Computed values

Compound	Case	Theory	Remark	Ionisation energy of occupied level 43, counted from the highest, degenerate levels grouped [eV]
gaseous Ru(acac)(cod)	name: (acetylacetonato)(1,5-cyclooctadiene)ruthenium	G0W0@ωB97X-D3(BJ)//ωB97X-D3(BJ)	not checked against measurements	31.1